Simulation summary

Task: estimate the DFT-r2SCAN result for LiCuMnF6 (P42nm).
Answer: maximal altermagnetic spin-splitting energy 0.05 eV, average altermagnetic spin splitting 0.014 eV and altermagnetic (AM) stabilisation energy ΔE = min(E_non-AM) − min(EAM) 5.9 meV per magnetic atom